First-principles data

When Sn substituting for Al (next to 8 Al, 1 Ti and 3 W) in TiWAl6 in C2/m (1 in 18) is calculated with SCAN (remark: doubtful: it includes the strain energy of another functional's geometry), the substitution energy E_sub is 1.37 eV. We ran GGA-PBE on Sn substituting for As in Fe4AsP in P4mm (1 in 4) (remark: not the ground state) and found that its substitution energy E_sub is 1.49 eV. We ran r²SCAN on a silver-on-zinc substitution in cubic perovskite potassium zinc fluoride (1-in-8 replacement) and found that its substitution energy E_sub is 4.54 eV. We ran PET-OMat-S (machine-learned potential) on an indium-on-lithium substitution in lithium iron arsenide in P4/nmm (1-in-8 replacement) and found that its substitution energy E_sub is 1.49 eV.